compound	system	functional	remark	quadrupole coupling eQVzz/h of ⁹¹Zr [MHz]	field-gradient asymmetry η
m-ZrO2	Cl-Hf pair (Cl_O–Hf_Zr), charge 0, spin 1/2, on the O site with 3 Zr at a mean 2.09 Å, about C1 symmetry, nucleus: Zr with 7 O at 2.03 to 2.32 Å, 4.02 Å from the atom with the most spin	HSE06	not checked against measurements	-26.9	0.69